Simulation summary

Crystal & Symmetry & System & Method & Result \\
\hline
CaPb3Ga4O10 & P1 & - & MACE-MPA-0+D3(BJ) (machine-learned potential) & E$_{form}$ -1.9 eV per atom \\
W$_{2}$MnCo$_{3}$Ga$_{2}$ & I4mm, tetragonal & - & MACE-MPA-0 (machine-learned potential) & Hill-averaged shear modulus G$_{H}$ 85.70 GPa; Hill Young's modulus E$_{H}$ 224.5 GPa; highest phonon frequency at q = 0 for the cell used in the calculation 231.0 cm-1; ν$_{H}$ 0.310; v$_{L}$ (polycrystal) 5.050 km/s; transverse acoustic velocity v$_{T}$ in polycrystalline form 2.651 km/s \\
ordered Mg$_{0.75}$Hg$_{0.25}$O & C2/m, monoclinic & - & optB88-vdW & E$_{form}$ -2.3 eV per atom \\
ZrTi2SnS8 & P2/m & +1.5% biaxial strain in the (001) plane, other dimensions held & r²SCAN+D3(BJ) & mean NN distance 2.503 Å; distance from zirconium to the closest atom in its first coordination shell 2.545 Å; longest Zr–neighbour distance in the first coordination sphere 2.590 Å \\